Calculated properties

With PET-MAD-S 1.6 (machine-learned potential), we obtain for scheelite-type BaMoO4 in I41/a (-1.5% uniaxial strain along [100]) an energy difference ΔE with respect to the unstrained lattice of 0.606 meV atom⁻¹ and a stress along the uniaxial loading direction (positive for tension) of -0.754 GPa.
Calculations on AgCu in P21/m, monoclinic (+1.5% [001] uniaxial strain, lateral dimensions fixed) with EAM (force field) yield an energy difference ΔE with respect to the unstrained lattice of 1.710 meV atom⁻¹ and a stress along the uniaxial loading direction (positive for tension) of 2.449 GPa.
With r²SCAN, we obtain for CoNiP in P4/nmm, tetragonal (biaxial ε∥ = +3%, (100) plane) (remark: doubtful) an energy difference ΔE with respect to the unstrained lattice of 20.15 meV atom⁻¹.
With PET-OMAD-S (machine-learned potential), we obtain for GeSi13 in Cm (-0.8% uniaxial strain along [010]) an energy difference ΔE with respect to the unstrained lattice of 0.590 meV atom⁻¹ and a stress along the uniaxial loading direction (positive for tension) of -1.123 GPa.
Calculations on PbTe in P63/mmc (-1% uniaxial strain along [0001]) with WC yield an energy difference ΔE with respect to the unstrained lattice of 0.438 meV atom⁻¹ and a stress along the uniaxial loading direction (positive for tension) of -0.406 GPa.
With r²SCAN, we obtain for In4GaAlAs6 in Cm, monoclinic (biaxial ε∥ = -1.6%, (001) plane) an energy difference ΔE with respect to the unstrained lattice of 5.672 meV atom⁻¹ and an average in-plane stress (tensile positive) of -2.145 GPa.
Calculations on TiV2NiSi2 in R-3m, rhombohedral (biaxial ε∥ = -1.5%, (0001) plane) with r²SCAN yield an energy difference ΔE with respect to the unstrained lattice of 3.910 meV atom⁻¹ and an average in-plane stress (tensile positive) of -2.486 GPa.
Calculations on HfRh4In2Si in P4/mmm, tetragonal (biaxial ε∥ = -1%, (001) plane) with PET-OMat-S (machine-learned potential) yield an energy difference ΔE with respect to the unstrained lattice of 2.041 meV atom⁻¹ and an average in-plane stress (tensile positive) of -2.086 GPa.